DFT results

| Compound | Symmetry | System | Method | Remark | Surface energy σ [J/m^2] |
|---|---|---|---|---|---|
| orthorhombic Y$_{2}$GeP (1 0 1) | Cmcm | - | r2SCAN | - | 0.9 |
| orthorhombic Y$_{4}$CuS$_{3}$ (0 1 0) | Cmmm | - | r2SCAN | - | 0.8 |
| eulytite (bismuth orthosilicate) | - | (2 1 1) surface | r2SCAN | - | 1.0 |
| Sc2OsPd | Fm-3m | (111) surface | r2SCAN+rVV10 | - | 2.2 |
| Ti4N | C2/m | (20-1) surface | r2SCAN | - | 2.1 |
| monoclinic Sr$_{2}$CaWO$_{6}$ (0 1 0) | P2$_{1}$/c | - | r2SCAN+rVV10 | perhaps lowered by a distortion | 1.3 |
| orthorhombic Rb$_{2}$TiTeS$_{2}$ (1 1 1) | Cmcm | - | r2SCAN+rVV10 | - | 0.3 |
| orthorhombic In$_{5}$As$_{3}$S$_{3}$ (0 1 0) | Pmm2 | - | r2SCAN+rVV10 | - | 0.7 |
| full-Heusler Fe$_{2}$TiSi (1 1 1) | - | NM calculation | r2SCAN+rVV10 | may be polar | 3.8 |
| AgGeON | Pmc21 | (011) surface | r2SCAN | may be polar | 1.0 |
| monoclinic Ba$_{3}$Ge$_{2}$N$_{2}$ (1 0 1) | P2$_{1}$/m | - | r2SCAN | - | 0.7 |
| Ac2Be2O5 | C2/c | (001) surface | r2SCAN | - | 1.2 |
| orthorhombic NdCoO3 | Pnma | (121) surface, no spin | r2SCAN | - | 1.6 |
| orthorhombic calcium hafnium oxide (0 0 1) | - | - | r2SCAN+rVV10 | - | 1.6 |
| tetragonal ZnIn$_{2}$Te$_{4}$ (zinc indium telluride) | I$\bar{4}$ | (1 1 0) surface | r2SCAN+rVV10 | may be polar | 0.5 |
| rhombohedral Bi$_{8}$Te$_{3}$ (01$\bar{1}$8) | R$\bar{3}$m | - | r2SCAN | - | 0.4 |
| BaTe3 | P-421m | (301) surface | r2SCAN | perhaps lowered by a distortion | 0.3 |
| cubic BaLa$_{2}$O$_{4}$ (2 1 1) | Fd$\bar{3}$m | - | r2SCAN | may be polar | 0.9 |
| V6RhCu | Pm-3 | (312) surface | r2SCAN | - | 3.0 |
| tetragonal LaCoNiAs$_{2}$ (1 1 2) | P4/nmm | NM calculation | r2SCAN | - | 1.1 |
| tetragonal thallium indium selenide (1 1 0) | - | - | r2SCAN+rVV10 | may be polar | 0.7 |
| orthorhombic BaAg$_{4}$Te$_{3}$ (1 3 1) | Cmcm | - | r2SCAN+rVV10 | - | 0.3 |
| orthorhombic NbTe$_{3}$ (0 1 0) | Cmcm | - | r2SCAN+rVV10 | - | 0.2 |
| BaZrTe3 | Pnma | (101) surface | r2SCAN | - | 0.3 |